Compound & Space group & Theory & Result \\
\hline
Bi2Ru2O7 & Fd-3m & r2SCAN meta-GGA & d_NN(Ru–O) 2.00 Å; d_NN(Bi–O) 2.24 Å \\
SrBa3Sb2O9 & P-1, No. 2 & r2SCAN meta-GGA & d_NN(Sb–O) 1.93 Å; d_NN(Sr–O) 2.37 Å; d_NN(Ba–O) 2.65 Å \\
B2 CoFe & - & r2SCAN meta-GGA & d_NN(Fe–Co) 2.46 Å \\
Cu2La2O2TeSe & P4mm, No. 99 & r2SCAN meta-GGA & d_NN(La–O) 2.38 Å; d_NN(Cu–Se) 2.51 Å; d_NN(Cu–Te) 2.65 Å \\